According to RPBE//rev-vdW-DF2, *CHC(O)CHCC + *O → *CCCHC(C)O + *OH on Rh(100) has an E_act vs. separately adsorbed reactants of 0.65 eV.

At the r²SCAN+rVV10 level, a top Hf atom (originally bonded to 6 F; already out on the surface, 6.3 Å from its lattice site) carrying 2 hfac (the surface has 2 F fewer) on fluorinated monoclinic HfO2(-111), with 18.3 F per nm² (in a rebuilt form of the surface, 1.31 nm² cell) (remark: crowded by its periodic images; the surface has many rebuilt forms, and lower ones may exist; the surface is metastable, as it has a lower form) shows a Bader atomic charge of Hf of 2.85 e, a combined Bader charge of the ligands of -1.24 e, an outward displacement of the Hf atom of -0.16 Å, a bond length from the Hf atom to its nearest bonded surface atom of 2.06 Å and a residual coordination number of the Hf atom to the surface of 3.

At the HISS level, the H–Mo complex (H_i–Mo_In) in c-indium sesquioxide (on the In site with 6 O neighbours at a mean 2.19 Å, net spin 1 μB at charge +3 and 2 μB at charge +2) (remark: the pair isn't bound at some charges; such values missed their lab check) shows a ΔE_rel at q = +3, initial geometry q = +2 of 1.17 eV, a HR factor, q = +3, starting at the q = +2 geometry of 24, an effective phonon energy ħΩ in charge state +3, along the +3/+2 configuration coordinate of 45 meV, a ΔE_rel at q = +2, initial geometry q = +3 of 1.25 eV, a HR factor, q = +2, starting at the q = +3 geometry of 28 and an effective phonon energy ħΩ in charge state +2, along the +3/+2 configuration coordinate of 42 meV.

According to PBEsol on HSE06 geometries, Be on Ga's site next to Li on Ga's site in β-Ga2O3 (C2/m) (charge 0, spin 1/2, on the Ga site with 4 O at a mean 1.84 Å and the Ga site with 4 O at a mean 1.84 Å, about C1 symmetry, nucleus: O with 2 Ga at 1.87 to 1.96 Å and 1 Li at 1.93 Å, with the most spin) has an isotropic ¹⁷O HFCC of -46.5 MHz, an A_dip(¹⁷O) (A∥ = A_iso + 2A_dip) of -81.5 MHz, a quadrupolar coupling constant χ of oxygen-17 of -5.86 MHz and an integrated spin magnetization in the atom's Voronoi volume of 0.527 electrons.